DFT results

[PBEsol] Zn8SSeTe6 [Pmm2], neutral Te-on-Zn antisite (next to 1 S and 3 Te), 32-atom cell, from the pure elements: defect formation enthalpy ΔHf = 3.00 eV
[HSE06] francium rubidium silver arsenide FrRb2Ag3As2 [R-3m, no. 166], neutral Vac_Rb center, 32-atom simulation cell, with respect to the elemental phases (remark: doubtful: it includes the strain energy of another functional's geometry): defect formation enthalpy ΔHf = 2.14 eV
[SG4] Sc2Cu2Bi [P4/mbm], neutral Sc-on-Bi antisite, 30-atom cell, from the pure elements (remark: doubtful: it includes the strain energy of another functional's geometry): defect formation enthalpy ΔHf = 1.05 eV
[PBEsol] Ta3WMo8 intermetallic [P1, no. 1], neutral Vac_Ta center (site 2 of 3), 24-atom simulation cell, with respect to the elemental phases: defect formation enthalpy ΔHf = 4.26 eV
[PBEsol] Ru3PdAl4 intermetallic [Pmmm, no. 47], neutral Pd_Al center (next to 6 Al, 2 Pd and 6 Ru), 32-atom simulation cell, with respect to the elemental phases: defect formation enthalpy ΔHf = 2.27 eV
[HSE06] Ca2MgZnBi4 intermetallic [I-4m2, no. 119], neutral Zn_Bi center (4-fold site), 32-atom simulation cell, with respect to the elemental phases (remark: doubtful: it includes the strain energy of another functional's geometry): defect formation enthalpy ΔHf = 2.00 eV
[MS1] TaFeAs [Pnma], neutral Ta vacancy, 24-atom cell, from the pure elements (remark: doubtful: it includes the strain energy of another functional's geometry): defect formation enthalpy ΔHf = 1.35 eV
[r2SCAN+SOC] WTiSiGe3 [C2, no. 5], neutral Vac_W center, 36-atom simulation cell, with respect to the elemental phases (remark: doubtful: it includes the strain energy of another functional's geometry): defect formation enthalpy ΔHf = 1.28 eV
[r2SCAN] ordered Ta0.2Nb0.8C [R-3m, no. 166], neutral Ta_Nb center (site 1 of 2), 40-atom simulation cell, with respect to the elemental phases: defect formation enthalpy ΔHf = -0.10 eV
[HSE06] BaLaTe2 [P63/mmc], neutral La vacancy, 32-atom cell, from the pure elements (remark: doubtful: it includes the strain energy of another functional's geometry): defect formation enthalpy ΔHf = 1.95 eV
[N12] CaRhZn intermetallic [C2/m, no. 12], neutral Rh_Zn center, 36-atom simulation cell, with respect to the elemental phases (remark: doubtful: it includes the strain energy of another functional's geometry): defect formation enthalpy ΔHf = 0.07 eV
[SevenNet-l3i5 (machine-learned potential)] Sc2In3Ga3N8 [Cm], neutral N vacancy (site 1 of 8), 32-atom cell, from the pure elements: defect formation enthalpy ΔHf = 2.30 eV
[LDA] Cd4Zn4Se7Te [Pm, no. 6], neutral Vac_Se center (site 5 of 7), 32-atom simulation cell, with respect to the elemental phases (remark: doubtful: it includes the strain energy of another functional's geometry): defect formation enthalpy ΔHf = 3.33 eV
[r2SCAN] lanthanum zinc silicide LaZn3Si [I4mm, no. 107], neutral Vac_Zn center (4-fold site), 25-atom simulation cell, with respect to the elemental phases: defect formation enthalpy ΔHf = 1.38 eV
[r2SCAN+SOC] SrPt2ZnIn intermetallic [I-4m2, no. 119], neutral Vac_Pt center, 25-atom simulation cell, with respect to the elemental phases (remark: doubtful: it includes the strain energy of another functional's geometry): defect formation enthalpy ΔHf = 1.67 eV
[HSE06] barium platinum gallium arsenide Ba2Pt6GaAs [R-3m, no. 166], neutral Ga_i center, 30-atom simulation cell, with respect to the elemental phases (remark: doubtful: it includes the strain energy of another functional's geometry): defect formation enthalpy ΔHf = 0.78 eV
[PBEsol] Nb4FeP [P4/mcc], neutral Nb-on-Fe antisite, 24-atom cell, from the pure elements: defect formation enthalpy ΔHf = 2.65 eV
[PET-OMAD-S (machine-learned potential)] MgAg14Al [Amm2], neutral H interstitial, 32-atom cell, from the pure elements: defect formation enthalpy ΔHf = 0.50 eV
[r2SCAN] Hf5VC2N4 [P3m1, no. 156], neutral Va_N center (site 3 of 4), 48-atom simulation cell, with respect to the elemental phases (remark: doubtful: the cells may differ in a second way, such as a distortion that only some of them made, so their differences needn't come from the stated change): defect formation enthalpy ΔHf = 3.38 eV
[LDA] indium aluminum phosphide InAl2P3 [R3, no. 146], neutral Vac_P center (site 1 of 4), 48-atom simulation cell, with respect to the elemental phases (remark: doubtful: it includes the strain energy of another functional's geometry): defect formation enthalpy ΔHf = 4.88 eV
[r2SCAN] francium copper chloride FrCuCl3 [C2/c, no. 15], neutral Vac_Cu center, 30-atom simulation cell, with respect to the elemental phases: defect formation enthalpy ΔHf = 3.00 eV
[HSE06] scandium nickel phosphide ScNi2P2 [P-3m1, no. 164], neutral Vac_Ni center, 30-atom simulation cell, with respect to the elemental phases (remark: doubtful: it includes the strain energy of another functional's geometry): defect formation enthalpy ΔHf = 1.80 eV
[LDA] CaZn2Al2 intermetallic [I4/mmm, no. 139], neutral Ca_Al center, 25-atom simulation cell, with respect to the elemental phases (remark: doubtful: it includes the strain energy of another functional's geometry): defect formation enthalpy ΔHf = 1.08 eV
[HSE06] potassium scandium tantalum oxide K3ScTa2O9 [P-3m1, no. 164], neutral Vac_O center (next to 1 Sc and 1 Ta), 30-atom simulation cell, with respect to the elemental phases (remark: doubtful: it includes the strain energy of another functional's geometry): defect formation enthalpy ΔHf = -2.04 eV